Calculated properties

Task: estimate the DFT-PBEsol result for LiScSn2O6 (R3, No. 146) (-1.2% axial strain in the [0001] direction) (remark: without LO-TO splitting).
Answer: highest zone-center phonon frequency 676 cm⁻¹

Q: What does DFT-PBEsol give for CdAlSbSe (R3m) (remark: without LO-TO splitting)?
A: The highest zone-center phonon frequency is 337 cm⁻¹.

Task: estimate the HISS result for BaCu2Sb2 (P4/nmm, No. 129) (remark: without LO-TO splitting).
Answer: highest zone-center phonon frequency 170 cm⁻¹

Task: estimate the DFT-r2SCAN result for ruthenium (R-3m, No. 166) (remark: without LO-TO splitting).
Answer: highest zone-center phonon frequency 267 cm⁻¹

Q: What does PET-OMAD-S (machine-learned potential) give for Y4Cu4O4SSe3 (P4mm, No. 99) (remark: without LO-TO splitting)?
A: The highest zone-center phonon frequency is 589 cm⁻¹.

Q: What does DFT-r2SCAN give for InGa5NPSb4 (Pmm2) (remark: without LO-TO splitting)?
A: The highest zone-center phonon frequency is 578 cm⁻¹.

Q: What does DFT-PBEsol give for BeAg2GeS4 (I-42m, No. 121) (with the lattice vectors of BeAg2SnS4) (remark: without LO-TO splitting)?
A: The highest zone-center phonon frequency is 496 cm⁻¹.

Q: What does DFT-HSE06 give for PTe (I4/mmm, No. 139) (remark: without LO-TO splitting)?
A: The highest zone-center phonon frequency is 412 cm⁻¹.

Q: What does DFT-HSE06 give for ZrAuZn2 (Fm-3m, No. 225) (remark: without LO-TO splitting)?
A: The highest zone-center phonon frequency is 214 cm⁻¹.

Task: estimate the DFT-r2SCAN result for LT-TiPtGe (remark: without LO-TO splitting).
Answer: highest zone-center phonon frequency 248 cm⁻¹

Q: What does DFT-r2SCAN give for MnCuP4 (P2/m, No. 10) (remark: without LO-TO splitting)?
A: The highest zone-center phonon frequency is 466 cm⁻¹.

Q: What does DFT-PBEsol give for ordered Al0.5In0.5Sc (Cmcm, No. 63) (remark: without LO-TO splitting)?
A: The highest zone-center phonon frequency is 298 cm⁻¹.

Q: What does DFT-r2SCAN give for ordered Ge0.125Si0.875 (Cm, No. 8) ((001) plane strained biaxially by -2.4%, remaining dimensions unchanged) (remark: without LO-TO splitting)?
A: The highest zone-center phonon frequency is 538 cm⁻¹.

Q: What does DFT-r2SCAN give for Cd3BeSeTe3 (Pmm2, No. 25) (remark: without LO-TO splitting)?
A: The highest zone-center phonon frequency is 433 cm⁻¹.

Q: What does HSE06+D3(BJ) give for sulfur trioxide (P2_1/c, No. 14) (remark: without LO-TO splitting)?
A: The highest zone-center phonon frequency is 1564 cm⁻¹.

Task: estimate the PET-MAD-S 1.6 (machine-learned potential) result for InGa2AlN2As2 (Pm) (on the lattice of InGa2AlN2P2) (remark: without LO-TO splitting).
Answer: highest zone-center phonon frequency 576 cm⁻¹